Formula, Symmetry, System, Functional, Remark, net spin moment [μB per atom], observed
Sr2HfRuO6, "C2/m, No. 12", -, HSEsol, -, 0.20, -
CrPCl, -, "2D slab, uniaxial strain of +3% in the sheet plane, transverse to the shortest primitive vector", HSEsol, -, 0.67, -
Sm2TiAlO6, "P4/mmm, No. 123", -, SCAN, -, 1.10, -
Cs2FeGaS4, "C2, No. 5", -3% (001) biaxial strain, LDA, -, 0.00, -
cubic lanthanum cobaltite, "Pm-3m, No. 221", -, AM05, doubtful, 0.32, LaCoO3 (phase not stated): saturation moment per atom 0.14 μB (epitaxial film under tensile strain)
FeNiB, "Ima2, No. 46", uniaxially strained by -2.4% along [010], GGA-PBEsol, -, 0.66, -
Co3Ir, "P-6m2, No. 187", -, LDA, -, 1.10, -
VOBr (vanadium(III) oxybromide), -, "2D slab, in-plane ε_xx = ε_yy = +4%", revPBE, -, 0.67, -
PbO-type iron telluride, -, -, rev-vdW-DF2, -, 0.98, -
LaCeBr6, "P-6, No. 174", -, HSE06, -, 0.12, -
H4CoO2BrCl, Cm, spins alternating (001) planes, AM05, -, 0.00, -
TbAs (terbium arsenide), "I4/mmm, No. 139", -, r²SCAN, -, 0.00, -